1. Sc2Au (space group Pnma), (112) surface: r2SCAN meta-GGA work function 3.64 eV
2. Fe3NiSi (11-20) surface (space group No. 160): r2SCAN meta-GGA work function 4.77 eV
3. V4AlC3 MAX phase (space group P63/mmc), (10-10) surface: r2SCAN meta-GGA work function 4.24 eV
4. N5ScTi4 (010) surface (space group No. 71): r2SCAN meta-GGA work function 2.61 eV
5. Cu2SnTh2 (111) surface (space group No. 65): r²SCAN+rVV10 work function 3.64 eV
6. GdCoGa5 (space group P4/mmm), (102) surface: r2SCAN meta-GGA work function 4.14 eV
7. ZrTi3C2 (space group P-3m1), (0001) surface: r2SCAN meta-GGA work function 3.73 eV
8. ZrAsS (space group P4/nmm), (101) surface: r²SCAN+rVV10 work function 4.70 eV
9. BCo2Fe (011) surface (space group No. 62): r2SCAN meta-GGA work function 4.45 eV
10. AlAuTi (10-12) surface (space group No. 194): r2SCAN meta-GGA work function 4.24 eV
11. Ba2IrN2 (211) surface (space group No. 139): r2SCAN meta-GGA work function 1.74 eV
12. CTi3 (010) surface (space group No. 71): r2SCAN meta-GGA work function 3.59 eV
13. HfRh3Zr2 (10-12) surface (space group No. 164): r2SCAN meta-GGA work function 3.88 eV
14. Al2Nb3 (100) surface (space group No. 127): r2SCAN meta-GGA work function 3.93 eV
15. CoGa8Sm2 (112) surface (space group No. 123), ISPIN = 1: r2SCAN meta-GGA work function 3.93 eV
16. AuGa (100) surface (space group No. 62): r2SCAN meta-GGA work function 4.49 eV
17. B2Dy3Ir7 (11-26) surface (space group No. 166): r2SCAN meta-GGA work function 4.24 eV
18. CPV2 MAX phase (10-12) surface: r2SCAN meta-GGA work function 3.63 eV
19. GdNi3 (10-11) surface (space group No. 166): r2SCAN meta-GGA work function 3.06 eV
20. InTi (110) surface (space group No. 123): r2SCAN meta-GGA work function 4.06 eV
21. B8Mn3Mo3 (110) surface (space group No. 25): r2SCAN meta-GGA work function 4.73 eV
22. C2GaV4 (10-10) surface (space group No. 194): r2SCAN meta-GGA work function 4.41 eV
23. As3BaCo5 (112) surface (space group No. 63): r2SCAN meta-GGA work function 3.94 eV
24. In3PdSr (212) surface (space group No. 62): r2SCAN meta-GGA work function 3.55 eV